Calculations on a neutral Te-on-Pb antisite (site 2 of 4) in Pb2SnS2Te (space group P3m1) (36-atom cell, from the pure elements) with rMS-RPBEl (remark: doubtful: it includes the strain energy of another functional's geometry) yield a defect formation enthalpy ΔH_f of 1.6 eV.
Calculations on a (100)-oriented BaCuSnSb surface (space group Cmcm) (11.8 Å thick film) with PBEsol yield a density of states within about 0.2 eV of the Fermi energy of 0.524 states/eV per atom.
Calculations on a (10-10)-oriented PdSn surface (space group P63/mmc) (10.6 Å thick film) with HSE06 yield a theoretical band-gap energy of 0.0 eV. Measurements on bulk PdSn (B31, Pnma) find a band gap of 0 eV (a metal, no gap).
With r2SCAN+D3(BJ), we obtain for a (10-10)-oriented Pd5Zn surface (space group P-62m) (16.3 Å thick film) a density of states within about 0.2 eV of the Fermi energy of 1.436 states/eV per atom.
With BLYP, we obtain for epsilon-FeSi-type NiSi (remark: doubtful: it includes the strain energy of another functional's geometry) a ΔE_f of -0.1 eV atom⁻¹. In the lab, NiSi (Pnma) shows a formation enthalpy of -85.9 kJ/mol, or -0.445 eV/atom.
With r2SCAN, we obtain for a neutral Ga vacancy defect (VGa) in ordered Ba0.5Sr0.5Ga2O4 (space group Imm2) (calculated in a cell of 28 atoms) an average outward breathing displacement of the defect's nearest neighbours of 0.132 Å and a largest displacement magnitude among host-lattice atoms of 0.282 Å.
With HISS, we obtain for Na2Ga2O2SSe (space group Pm) a theoretical max. energy gap near E_F of 4.110 eV and a theoretical energy gap between occupied and unoccupied states of 4.110 eV.
Calculations on neutral antisite Co on the Mo sublattice (CoMo) in MoCo5PtAl (space group Amm2) (32-atom supercell, elemental reference states) with HSE06 (remark: doubtful: it includes the strain energy of another functional's geometry) yield a defect formation enthalpy ΔH_f of -2.6 eV.
With r2SCAN, we obtain for a (101)-oriented Ru4FeIr4 surface (space group I4/mmm) (3.4 Å thick film) (remark: doubtful) an E_surf of 3.0 J m⁻².
With HSE06+D3, we obtain for a sheet of AgHS (space group Aem2) (2 layers) a theoretical direct band gap of 3.407 eV and a direction-averaged hole mass m_h (harmonic mean) of 0.444 m₀.
With MACE-MPA-0 (machine-learned potential), we obtain for KRbSn2SO2 (space group C2/m) a ΔE_f of -1.3 eV atom⁻¹.
With PBEsol, we obtain for Ge replacing Ga (GeGa) (11-fold site) in Ti2RhGa3 (space group P63/mmc) (1 of 18 replaced) a density of states within about 0.4 eV of the Fermi energy of 0.568 states/eV per atom.
Calculations on Ta substituting for Hf in HfZr2S6 (space group R-3) (1 in 4) with rVV10 (remark: doubtful) yield a substitution energy of 2.0 eV.
Calculations on a neutral W vacancy defect (VW) (site 1 of 4) in Ta2W4Mo (space group Cm) (28-atom supercell, elemental reference states) with r2SCAN yield a defect formation enthalpy ΔH_f of 4.4 eV.
With LDA, we obtain for a (11-20)-oriented Cu3Al4 surface (space group R3m) (6.8 Å thick film) (remark: doubtful: it includes the strain energy of another functional's geometry) an E_surf of 1.3 J m⁻².
Calculations on Sr2SnO4 (space group Cmce) with LDA (remark: doubtful: it includes the strain energy of another functional's geometry) yield a ΔE_f of -2.9 eV atom⁻¹.